Computed values

## Pd6Sr2As5 in I4/mmm
DFT-r2SCAN results
bulk modulus: 98 GPa